Simulation summary

- thorium ditelluride (P-62m, #189): r²SCAN+rVV10 magnetization M 0.00 μ_B/atom
- Bi4In3LiZn(102) surface (P-42m, #111): r²SCAN+rVV10 γ_surf 0.51 J/m^2